[PW6B95-D3(BJ)//ωB97X-D3(BJ)] gas-phase abstraction by O from Sb(N(CH3)2)3, giving Sb(CH3NCH2)(N(CH3)2)2 + OH: enthalpy change of the reaction at 298 K = -57.4 kJ mol⁻¹
[DD-PBE0 on HSE06 geometries] bixbyite In2O3 [Ia-3], C on O's site next to F on O's site, charge 0, spin 1/2, about C1 symmetry, nucleus: In with 4 O at 2.11 to 2.23 Å and 1 C at 2.17 Å, 2.17 Å from the atom with the most spin (remark: this charge is never the stable one; the sign means little, as η is near 1): e²Qq/h of ¹¹⁵In = -357 MHz
[PBEsol on r2SCAN+rVV10 geometries] free-standing (001) slab of polar orthorhombic (Pca21) Hf0.5Zr0.5O2 with 6 cation layers, polar axis c, Hf and Zr in alternate planes, with 1 × (O²⁻ added on the positive face and O²⁻ taken off on the negative face) per 26 Å² cell, faces named by its polarization as cut (remark: not checked against measurements; the film left that phase as it relaxed, and what it became depends on the search; rough, as the bare film leaves this phase): (E − E_bare)/N for N charge pairs placed on the film's surfaces = 0.000 eV
[r2SCAN+rVV10//rev-vdW-DF2] HCHO* → CH2* + O* on EtCp-precovered Ir(111) (1.9 EtCp/nm²), slab cell with a surface area of 1.61 nm² (remark: the same calculation in rev-vdW-DF2 missed its lab check on clean surfaces' barriers; the clean surface's cell may differ in width): E_TS(covered) − E_TS(clean), both relative to the gas phase = 0.05 eV
[LC-ωPBE-D3(BJ)/SMD//B3LYP-D4 with no outer waters] aqueous conversion of [VF2(OH)2(H2O)2]⁻ (distorted octahedral, triplet) to [VF2(OH)2]⁻ (tetrahedral, triplet), balanced with H2O(l) (remark: not checked against measurements): standard ΔG at 25 °C = -1.9 kJ mol⁻¹
[ωB97X-D3(BJ)] Ir(CO)3 + SiH3Cl abstraction channel of the gas-phase IrCl(CO)3 + SiH3 reaction: Ir–Cl bond distance (reacting bond, first reactant) = 2.33 Å, MBO of the reacting Ir–Cl bond in reactant 1 = 0.75, Ir Hirshfeld charge (first reactant) = 0.00 e
[r2SCAN ΔSCF on HSE06 geometries] Ge(001)–GeO2 interface, O atom (bonded to 2 Ge at 1.73 to 1.75 Å with an angle of 129°; 2.7 Å from the defect's centre; 4.0 Å into the amorphous GeO2 from the interface) at an O vacancy (charge 0; 1.5 Å into the amorphous GeO2 from the interface) in a stack (remark: atoms' shifts narrowly missed their lab check; one small model of the interface): O 1s BE shift vs. the same atom without the defect = -0.50 eV
[transition-state theory with Eckart tunneling on PW6B95-D3(BJ)//ωB97X-D3(BJ)] gas-phase protolysis Ru(acac)2(CO)2 + H2O2 → Ru(acac)(OOH)(CO)2 + Hacac, Hacac: acetylacetone (enol), acac: acetylacetonate (remark: the same calculation in ωB97M-V missed its lab check on rates; part of the path wasn't followed, so the barrier may be higher): log10 k_HPL at 100 °C (k in cm³/molecule/s) = -19.7, log10 k_HPL at 200 °C (k in cm³/molecule/s) = -18.1, log10 k_HPL at 300 °C (k in cm³/molecule/s) = -17.4, log10 k_HPL at 400 °C (k in cm³/molecule/s) = -16.9
[rev-vdW-DF2//r2SCAN+rVV10] ZnEt2 adsorbed on Ge(111), with one Cl on each top Ge atom, coverage 0.80 per nm², reacted: split into ZnC2H5Cl (with Cl from the surface, unbound) and C2H5 (on Ge), 1 Zn-C bond opened (remark: not checked against measurements; other products may be lower): E_ads for reactive adsorption from the gas phase (negative if exothermic) = -1.42 eV
[HSE06-D3(BJ)//r2SCAN+rVV10] GaN(10-10), with one NH2 on each top Ga and one H on each top N, etch step *Ga + *NH2 + HF(g) + H2O(g) → *Ga-F + H2O(g) + NH3(g) (HF turning NH2 into NH3, with H2O as the proton's relay), 0.99 nm² cell: theoretical gap between the highest occupied and lowest unoccupied levels of the thin slab before reaction, including surface states = 3.57 eV, HOMO level of the slab before the etch step (E_vac = 0) = -5.74 eV, lowest unoccupied level of the slab relative to the vacuum level before reaction = -2.17 eV, theoretical E_g (thin slab with surface states, after the step, any gaseous product desorbed) = 3.57 eV, highest occupied orbital energy ε_HOMO of the slab relative to E_vac (post-step, any volatile product removed) = -6.01 eV, bottom of the slab's unoccupied states relative to vacuum at the end of the step, with any evolved gas removed = -2.43 eV
[HSE06 ΔSCF on r2SCAN geometries] cubic yttrium oxide [#206], Ge(Y)–Ge(Y) pair, charge +2, on the Y site with 6 O at 2.25 to 2.33 Å, atom: O with 1 Ge at 1.79 Å and 2 Y at 2.40 to 2.42 Å, 1.8 Å from the defect (remark: such values missed their lab check): E_B(O 1s) − E_B(O 1s, perfect crystal) = 1.16 eV
[TASK] C on Si's site with added H near the interface of pseudomorphic Si0.75Ge0.25 on Si(001), in the Si0.75Ge0.25, 3.4 Å away from interface 1 (remark: one site in one model; the same calculation in HSE06 missed its lab check): Fermi level position above the Si0.75Ge0.25 VBM where the stable charge state changes between 0 and -1 = 0.64 eV
[r2SCAN+rVV10] F-covered amorphous SiO2 (4.1 F atoms/nm²), etch step (*O)2SiF2 + Cl(g) → (*O)SiClF2 + *O• (Cl• breaking the Si-O back bond, from the Si side), initial bond lengths at one Si site: Si–F 1.56 and 1.58 Å, Si–O 1.60 and 1.61 Å, cell area 1.45 nm² (remark: one patch of a glass that a learned potential made; one site of one small amorphous model; the surface is metastable, as it has a lower form): TS Bader partial charge on the reacting O atom = -1.02 e, TS Bader partial charge on the reacting Si atom = 3.32 e, TS Bader partial charge on the reacting Cl atom = -0.72 e
[r²SCAN] Sn diffusion along the coincidence interface of Rh(111) with O-terminated α-quartz SiO2(0001), matched at 13:4 surface cells, rotated by 13.9°, SiO2 strained by -1.5% and -1.5% (remark: this method missed its lab check; an idealized interface; metastable, as the host can rebuild around the defect; may depend on the cell's width): minimum activation energy over directions, referenced to bulk diffusion = -0.87 eV, ΔQ + E_seg for the direction of lowest activation energy, with ΔQ = Q_gb − Q_bulk = -1.79 eV
[RPBE//r2SCAN+rVV10] chlorinated α-Al2O3(0001) with 5.1 terminal Cl and 5.1 bridging OH per nm², reaction O-H* + SiH2Cl2 → O-SiH2Cl* + HCl (first ligand exchange), A_cell = 1.37 nm² (remark: r2SCAN+rVV10 missed its lab check on barriers): E_act (adsorbed reactants → TS) = 2.80 eV, E(TS) − E(separated reactants) = 3.26 eV, backward barrier, taken as the largest minimum-to-saddle rise = 0.45 eV, effective activation barrier E_eff (maximum height of any state above any preceding state, desorption included) = 3.26 eV
[RPBE+D4] P_Ni at the coincidence interface of Pnma NiSi(010) with a graphene bilayer, a single solute atom per 1.13 nm², 4:21 in-plane cell ratio, misoriented by 12.6°, graphene strained 2.4%/1% (remark: not checked against measurements; an idealized interface, with no sites tried inside the graphene): minimum segregation energy over all sites, relative to a substitutional site in bulk NiSi (negative if bound) = -2.87 eV
[dielectric-dependent r2SCAN hybrid on r2SCAN geometries] zinc sulfide (ZnS) [#216], Mg_Zn at the S core of the 30° Shockley partial dislocation, Burgers vector 1/6⟨112⟩, line along ⟨110⟩, glide plane (111), core structure: glide set, unreconstructed, one defect per 15.2 Å of line (remark: the same calculation in r2SCAN missed its lab check in Si): defect–dislocation binding energy for q = 0, positive for attraction = 0.19 eV
[r2SCAN molecular dynamics] MgO [Fm-3m], recoiling Mg atom, bonded to 6 O, 184-atom cell at 0 K, kicked along [-1 0.09 0.76], 37° from pointing at a bonded neighbour, on a line that passes 0.5 Å from the Mg atom 2.9 Å ahead (remark: this method missed its lab check in oxides; the damage is inferred, as a replacement chain ran right across the periodic cell): minimum recoil energy to leave any persistent lattice defect = 70.8 eV, displacement threshold T_d for generating any Frenkel pair = 70.8 eV
[rev-vdW-DF2] pristine Pt(111), ordered monolayer of the amine C6H7N (R-NH2 → RNH2*, R = phenyl) (remark: not checked against measurements; a small difference, which magnifies errors; at one density or more, not every molecule is bonded to the surface): reaction energy per additional molecule as coverage goes from 3.75 to 4.28 nm⁻² (negative if favourable) = -1.1 eV, reaction energy per additional molecule as coverage goes from 4.28 to 5.00 nm⁻² (negative if favourable) = -0.2 eV
[r2SCAN+rVV10] substitutional S on the O site near the interface of amorphous HfO2 on monolayer MoS2, distance to interface 2 = 1.4 Å, in a-HfO2, Hf coordination number 4 (remark: one site in one model; includes a wider rearrangement of the stack; not converged with the cell's size; the same calculation in HSE06 missed its lab check): effective correlation energy U for defect charge q = +1 = -0.77 eV
[HSE06+D3(BJ)] V_S–H complex near the a-SiO2/1L-MoS2 interface, interface 1, 1.5 Å deep in the monolayer MoS2 (remark: one site in one model; a broken-symmetry spin state; not checked against measurements): binding energy (positive if bound) relative to interstitial H 0.4 Å into the monolayer MoS2 (Fermi level at the CBM of monolayer MoS2) = 1.8 eV
[r2SCAN+rVV10] Si2N2O glass, reaction Si-O + CH3OH → Si-OCH3 + H-O of one molecule with one Si-O bond, transition state for one representative 1.61 Å bond, attacked Si coordinated to 3 O and 1 N, leaving O coordinated to 2 Si at 114° to that bond (remark: a learned potential made the glass; the attacked bond doesn't fully break): magnitude of the imaginary frequency with all other glass atoms fixed = 826 cm^-1, Si···O separation of the attacked centre and the leaving atom = 1.76 Å, d(Si–O) between the attacked atom and the O from the molecule = 1.81 Å, distance between the O of the molecule and the transferred H = 1.36 Å, r(leaving O···transferred H) = 1.11 Å
[r²SCAN] a-In–Ga–Zn–O with cation ratio In:Ga:Zn = 1:2:1, Zn atom (bonded to 4 O; 2.88 Å from the defect) at interstitial H (charge -1; as H on metal; nearest metals Zn at 1.6 Å, Zn at 1.8 Å, Zn at 2.9 Å, In at 3.3 Å and Ga at 3.5 Å) (remark: such values missed their lab check; a learned potential made the glass; usually not the lowest form at this charge; includes a lasting rearrangement of the glass; the sign means little, as η is near 1): zinc-67 quadrupolar coupling C_Q = 20.6 MHz, asymmetry parameter η of the electric field gradient tensor = 0.96
[r²SCAN] O vacancy with added H near the HfO2/GaN(0001) interface, Ga-face (0001) GaN/a-HfO2 interface 1, 0.8 Å into the HfO2 (remark: one site in one model; includes a wider rearrangement of the stack; a lower structure may be missing; not checked against measurements): E_b,H (positive if bound) w.r.t. interstitial H 4.6 Å into amorphous HfO2 at E_F = GaN mid-gap = 0.19 eV